DFT results

| Crystal | Symmetry | Functional | Shear modulus [GPa] | Young's modulus [GPa] |
|---|---|---|---|---|
| B2Fe2MnPt | I41md, tetragonal | r2SCAN meta-GGA | 99 | 256 |